The reaction Mo(CO)6 → Mo(CO)5* + CO at a full inhibitor layer of trimethoxy(phenyl)silane (bound by SiPh(OMe)3 + H* → SiC8H11O2* + CH4O; 2.1 per nm²), less one molecule per cell, on a-SiO2 slab with 4.1 surface OH per nm² (in-plane cell area 1.45 nm², pressure of the gas 10 Pa) was studied in transition-state theory on r²SCAN+rVV10 (remark: not checked against measurements; one patch of a glass that a learned potential made; the reference layer relaxed to a lower form; the slab has a lower form; with estimated vibrations), where its Arrhenius Ea of the reaction from the adsorbed state at 250 °C equals 1.24 eV, its base-10 logarithm of the Arrhenius A factor for reaction from the adsorbed precursor state in s⁻¹ at 250 °C equals 12.2, its log10 of the rate constant from the adsorbed state in s⁻¹ at 250 °C equals 0.3, its log kb (base 10, backward reaction, s⁻¹) at 250 °C equals 8.1 and its log10 of the reactive uptake coefficient at 250 °C equals -10.2.
The reaction N-H* + Hf(OtBu)4 → N-Hf(OtBu)3* + tBuOH (Hf(OtBu)4 = tetrakis(tert-butoxo)hafnium) at a full inhibitor layer of acetic acid (bound by AcOH + NH2* → C2H3O2* + NH3; 4.3 per nm²) on NH2/NH-terminated amorphous Si3N4 (4.3 NH2/nm², 4.3 NH/nm²) (in-plane cell area 1.16 nm², pressure of the gas 10 Pa) was studied in transition-state theory on HSE06-D3(BJ)//r²SCAN+rVV10 (remark: not checked against measurements; crowded by its periodic images; from a constrained structure, not a true saddle; its edge-sharing tetrahedra may be unusually reactive; one patch of a glass that a learned potential made; the slab has a lower form; with estimated vibrations), where its Arrhenius Ea of the reaction from the adsorbed state at 250 °C equals 2.70 eV and its log10 of the rate constant from the adsorbed state in s⁻¹ at 250 °C equals -16.0.